Calculated properties

Rh8Al (I4/mmm), neutral B interstitial, 27-atom cell by DFT (PBEsol) → density of states N(E) averaged over approximately EF ± 0.4 eV 1.245 states/eV per atom
Cu4GeP3Sr2 (#115), neutral phosphorus vacancy defect (VP) (5-fold site), 40-site supercell by HSE06 hybrid DFT → density of states N(E) averaged over approximately EF ± 0.4 eV 0.205 states/eV per atom
In12ScSr3 (#123) by r2SCAN+D3(BJ)-ATM → density of states N(E) averaged over approximately EF ± 0.4 eV 0.477 states/eV per atom
delta-MoN (P63mc), Li substituting for Mo (site 1 of 2), 1 in 16 by r2SCAN+SOC → density of states N(E) averaged over approximately EF ± 0.4 eV 0.398 states/eV per atom